DFT results

Q: What does HISS+SOC give for a (001) slab of monoclinic CsAu2F7 (cesium gold fluoride) (space group No. 15) (12.6 Å film) (remark: doubtful: it includes the strain energy of another functional's geometry)?
A: The surface energy σ is 0.08 J m⁻².

Q: What does GGA-PBEsol give for a (11-20) slab of rhombohedral Al2 B2 P3 Sb1 (space group No. 160) (7.3 Å film)?
A: The surface energy σ is 0.86 J m⁻².

Q: What does PET-OMat-S (machine-learned potential) give for a (100) slab of tetragonal CoAu2Zn5 intermetallic (space group No. 139) (3.9 Å film)?
A: The surface energy σ is 0.81 J m⁻².

Task: estimate the GGA-PBEsol result for a (11-20) slab of trigonal Al1 As2 In2 N1 (space group No. 156) (7.9 Å film).
Answer: surface energy σ 0.50 J m⁻²